Task: estimate the HSE result for spinel CdAl2O4 (space group Fd-3m).
Answer: HSE06 conduction-band complexity factor 1, me* (HSE06, lightest direction) 0.35 m₀, HSE06 conduction-band effective mass in the heavy-mass direction 0.35 m₀, assured n-type complexity factor calculated with the HSE06 hybrid functional 1, assured electron density-of-states effective mass (HSE06) 0.34 m₀ and minimum direct CB1–CB2 splitting near the CBM (HSE06, up to 5 eV) 4.09 eV

Q: What does HSE give for PbMg39O40 (space group Fmmm)?
A: The bandgap calculated with spin–orbit coupling (SOC) is 3.88 eV.

Q: What does r²SCAN give for LiMgZnInO4 (space group I-4m2)?
A: The mean atomic volume is 10.0 Å³ per atom.

Task: estimate the r²SCAN result for Sn3Ta5O15 (space group Pc).
Answer: formation energy -2.58 eV atom⁻¹